First-principles data

Q: What does r2SCAN give for a neutral P interstitial ($\mathrm{P_{i}}$) in P$_{4}$Pd$_{4}$Zr$_{3}$ in Immm (simulation box of 33 atoms)?
A: The max. displacement of host atoms is 1.242 Å.